{"formula": "TaIn3Se4", "sg": "#217", "xc": "r2SCAN+rVV10", "formation energy per atom [eV/atom]": -0.5}
{"formula": "BeAs2", "sg": "#141", "xc": "r²SCAN", "D_calc [g/cm^3]": 4.67, "decomposition energy (negative if stable) [meV per atom]": 20, "cohesive energy E_c [eV/atom]": 3.40, "density of states at the Fermi level [per eV per atom]": 0.01}
{"formula": "AlCuRe", "sg": "#129", "xc": "r2SCAN+rVV10", "volume per atom [Å3/atom]": 13}
{"formula": "BeCuSr2Si2", "sg": "#187", "xc": "r²SCAN", "formation energy per atom [eV/atom]": -0.4}